Relaxed structures from a DFT study of these cases:
- a (111) superlattice of perovskite BaTiO3 and CaTiO3; 3 and 1 cation planes in turn, stress-free
- perovskite CaTiO3; stress-free

They can include metastable forms, forms that only their symmetry keeps from distorting, and reference structures, such as a clean host or a free molecule. Many lattices were held, and may come from another functional. Learned potentials proposed many of the starting structures, and made any amorphous part.

A crystal, started in the perovskite structure (6 Ba, 2 Ca, 24 O and 8 Ti atoms), relaxed in PBEsol with the lattice free:
40
Lattice="3.9231 -3.9317 -0.015 3.9043 3.9418 8.1019 -3.9231 -3.9024 8.0926" pbc="T T T"
Ba 0.014 0.008 0.07
Ti 1.999 -1.928 2.122
O 2.002 -1.975 3.954
Ba 0.014 -3.909 4.108
Ba 0.029 0.016 4.072
O 1.988 -3.935 6.021
O 0.022 -1.96 6.01
O 3.974 -1.969 6.021
O 2.002 0.008 5.984
Ti -1.924 -1.913 6.176
Ti 2.032 -1.885 6.177
Ti 1.991 1.993 6.187
O -1.921 -1.96 8.008
O 2.008 -1.903 7.99
O 2.09 1.91 7.999
O 5.787 1.906 8.008
Ba 0.029 -3.901 8.111
Ba 0.041 0.04 8.13
Ca 3.905 0.097 8.512
O 3.951 -1.887 9.929
O 0.022 -5.877 10.049
O 2.003 -3.909 10.022
O 2.025 0.007 10.032
O 5.85 -0.012 10.03
O -1.935 -3.92 10.075
O 0.051 -1.954 10.075
O 3.918 1.935 10.087
Ti 5.85 -1.951 10.217
Ti -1.892 -1.87 10.231
Ti 1.991 -1.924 10.226
O 2.09 -2.007 12.038
O 5.787 -2.011 12.047
O -1.915 -1.888 12.044
Ba 0.041 -3.877 12.169
Ca 3.905 -3.82 12.551
O 0.028 -1.873 13.982
O 2.025 -3.91 14.071
O 3.918 -1.982 14.126
O 1.927 0.002 14.084
Ti 1.927 -1.937 14.271

A crystal, started in the perovskite structure (6 Ba, 2 Ca, 24 O and 8 Ti atoms), relaxed in r2SCAN+rVV10 with the lattice free:
40
Lattice="3.9355 -3.942 -0.0124 3.9142 3.9442 8.1062 -3.9364 -3.9191 8.1055" pbc="T T T"
Ba 0.018 0.006 0.06
Ti 1.994 -1.941 2.121
O 2.004 -1.979 3.955
Ba 0.017 -3.925 4.106
Ba 0.024 0.01 4.074
O 1.997 -3.951 6.034
O 0.029 -1.968 6.029
O 3.986 -1.969 6.035
O 2.014 0.006 6.012
Ti -1.941 -1.929 6.179
Ti 2.027 -1.896 6.189
Ti 1.987 1.997 6.197
O -1.932 -1.967 8.014
O 2.027 -1.91 8.005
O 2.068 1.928 8.011
O 5.818 1.902 8.009
Ba 0.024 -3.92 8.121
Ba 0.032 0.029 8.137
Ca 3.916 0.066 8.472
O 3.962 -1.905 9.969
O 2.031 0 10.041
O 5.871 -0.023 10.044
O 0.029 -5.898 10.076
O -1.939 -3.939 10.093
O 2.013 -3.924 10.059
O 0.05 -1.958 10.094
O 3.936 1.926 10.082
Ti 5.864 -1.969 10.222
Ti -1.909 -1.885 10.248
Ti 1.987 -1.934 10.243
O 2.067 -2.002 12.058
O -1.909 -1.899 12.064
O 1.882 1.913 12.068
Ba 0.032 -3.901 12.183
Ca 3.915 -3.865 12.518
O 0.026 -1.894 14.028
O 2.031 -3.931 14.088
O 3.935 -2.004 14.129
O 1.935 -0.011 14.103
Ti 1.928 -1.957 14.281

A crystal, started in the perovskite structure (6 Ba, 2 Ca, 24 O and 8 Ti atoms), relaxed in LDA with the lattice free:
40
Lattice="3.8981 -3.9041 -0.0132 3.8747 3.9064 7.9459 -3.9011 -3.8811 7.9471" pbc="T T T"
Ba 0.014 0.008 0.051
Ti 1.976 -1.925 2.058
O 1.991 -1.966 3.902
Ba 0.013 -3.885 4.018
Ba 0.025 0.01 3.988
O 1.976 -3.907 5.918
O 3.949 -1.954 5.931
O 0.025 -1.947 5.905
O 1.996 0.005 5.887
Ti -1.923 -1.914 6.038
Ti 2.006 -1.887 6.047
Ti 1.969 1.97 6.053
O -1.909 -1.954 7.882
O 1.986 -1.899 7.871
O 2.09 1.872 7.874
O 5.752 1.896 7.871
Ba 0.023 -3.883 7.955
Ba 0.032 0.027 7.972
Ca 3.854 0.09 8.311
O 3.924 -1.871 9.743
O 5.81 -0.015 9.835
O 0.023 -5.84 9.872
O -1.924 -3.896 9.898
O 1.995 -3.888 9.854
O 0.049 -1.943 9.911
O 2.004 0.001 9.862
O 3.894 1.914 9.901
Ti -1.894 -1.876 10.027
Ti 1.968 -1.922 10.02
Ti 5.806 -1.946 9.998
O 2.089 -2.02 11.841
O 5.751 -1.996 11.838
Ba 0.03 -3.866 11.939
O -1.914 -1.888 11.851
Ca 3.853 -3.803 12.278
O 0.024 -1.859 13.723
O 2.003 -3.892 13.829
O 1.91 -0.003 13.815
O 3.892 -1.978 13.868
Ti 1.906 -1.935 13.979
